PBEsol run on TaVP₂ (100) surface (space group Imm2), 6.4 Å thick finished: work function Φ = 4.83 eV
PBE run on MgZn₂O₃ (100) surface (space group C2), 14.5 Å thick finished: E_vac − E_CBM = 3.90 eV
revPBE run on ordered GeS₀.₅Se₀.₅ (space group P2₁/m), ultrathin sheet, N = 2 layers finished: E_vac − E_CBM = 3.37 eV
optB86b-vdW run on WC-type MoP (112̄0) surface, 4.9 Å thick (remark: doubtful: it includes the strain energy of another functional's geometry) finished: surface energy γ = 2.54 J m-2
LDA run on chalcopyrite CuAlS₂ (110) surface, 9.4 Å thick finished: computed VBM–CBM gap = 1.50 eV; vs experiment: bulk CuAlS2 (chalcopyrite, I-42d): band gap = 3.49 eV
r²SCAN run on Y₂ScInN₄ (space group I4̄m2), neutral Y(Sc), 32 atoms per supercell, pure elements as reference finished: E_f = 0.19 eV
HSE06@PBE run on AgGaBr₄ (space group C2/m), ultrathin sheet, 1-layer-thick film finished: computed direct gap Eg,dir = 2.617 eV
PBE run on GeSb₂Te₄, ultrathin sheet (remark: doubtful) finished: VBM depth below vacuum = 4.51 eV